{"compound": "hexagonal calcium zinc oxysulfide", "space_group": "P63mc", "method": "r2SCAN", "theoretical density [g/cm3]": 3.70, "decomposition energy ΔE_d (compound minus competing phases) [meV per atom]": 8, "crystal binding energy relative to isolated atoms [eV/atom]": 4.42, "lab value": "density 3.66 g/cm³ (hexagonal, calculated from lattice parameters)"}
{"compound": "tetragonal InAlSb2", "space_group": "P-4m2", "method": "r2SCAN", "theoretical density [g/cm3]": 4.98, "decomposition energy ΔE_d (compound minus competing phases) [meV per atom]": 9, "crystal binding energy relative to isolated atoms [eV/atom]": 3.02}
{"compound": "monoclinic CaRu2C2", "space_group": "C2/m", "method": "r2SCAN", "theoretical density [g/cm3]": 5.61, "decomposition energy ΔE_d (compound minus competing phases) [meV per atom]": 497, "crystal binding energy relative to isolated atoms [eV/atom]": 5.62, "total density of states (TDOS) at E_F [per eV per atom]": 0.11}
{"compound": "MgSe2O5", "space_group": "Pbcn", "method": "r2SCAN", "theoretical density [g/cm3]": 4.06, "decomposition energy ΔE_d (compound minus competing phases) [meV per atom]": -31, "crystal binding energy relative to isolated atoms [eV/atom]": 4.04}
{"compound": "orthorhombic LaMg6In6", "space_group": "Immm", "method": "r2SCAN", "theoretical density [g/cm3]": 5.17, "decomposition energy ΔE_d (compound minus competing phases) [meV per atom]": 11, "crystal binding energy relative to isolated atoms [eV/atom]": 2.46, "total density of states (TDOS) at E_F [per eV per atom]": 0.32}
{"compound": "monoclinic CaLaCrVO6", "space_group": "Pc", "method": "r2SCAN+U", "theoretical density [g/cm3]": 5.55, "decomposition energy ΔE_d (compound minus competing phases) [meV per atom]": 11}
{"compound": "monoclinic CaNb4O8", "space_group": "Cm", "method": "HSE06", "theoretical density [g/cm3]": 5.65, "decomposition energy ΔE_d (compound minus competing phases) [meV per atom]": 10}
{"compound": "monoclinic AgCuCdSiSe4", "space_group": "Pc", "method": "r2SCAN", "theoretical density [g/cm3]": 5.44, "decomposition energy ΔE_d (compound minus competing phases) [meV per atom]": 6, "crystal binding energy relative to isolated atoms [eV/atom]": 3.29}